TeO2 (space group Fdd2), O vacancy by r²SCAN with HSE06 band edges (remark: further charges may be stable) => zero-phonon line (ZPL) for electron capture at q = +1 2.53 eV, lattice reorganization energy λ (e⁻ capture, initial q = +1) 0.83 eV, average phonon energy ⟨ħω⟩ for electron trapping at a defect of charge +1 54 meV, classical nonradiative multiphonon (NMP) barrier for electron capture in charge state +1 0.87 eV, emission maximum assuming radiative electron capture by a center of charge +1 1.70 eV, emission linewidth at 300 K for electron capture by the +1 charge state 0.56 eV